Calculated properties

| crystal | space group | case | theory | result |
|---|---|---|---|---|
| Ga2Al2As3Sb | C2, No. 5 | -2% biaxial strain in the (001) plane | HISS | min. optical phonon freq. at Γ (imag. as negative) 84.80 cm^-1 |
| CdPb2S3 | Immm, No. 71 | - | DFT (PBEsol) | min. optical phonon freq. at Γ (imag. as negative) -32.05 cm^-1 |
| scheelite-type lutetium vanadate | I41/a, No. 88 | +2.4% biaxial strain in the (110) plane | r2SCAN meta-GGA | min. optical phonon freq. at Γ (imag. as negative) 100.1 cm^-1; mean high-frequency relative permittivity 4.772; directionally averaged long-wavelength refractive index 2.184 |
| La4Al4SeS | C2/m, No. 12 | - | SevenNet-l3i5 (machine-learned potential) | min. optical phonon freq. at Γ (imag. as negative) 69.51 cm^-1 |